First-principles data

gaseous In(NH2)(NHtBu)2⁺, doublet, cation of: amidobis(tert-butylamido)indium by ωB97X-D3(BJ) → net atomic charge of indium in the Hirshfeld scheme 0.72 e, net Hirshfeld charge on the amido (NH2) group -0.14 e, least positive Hirshfeld charge on one tert-butylamido ligand -0.01 e, most positive Hirshfeld charge on one tert-butylamido ligand 0.42 e, Hirshfeld spin population ρ_spin(In) 0.02, Hirshfeld spin population on the NH2 ligand 0.01